Computed values

## LiMnC2O6 [R-3]
DFT (r2SCAN) results
magnetization M: 0.4 μB per atom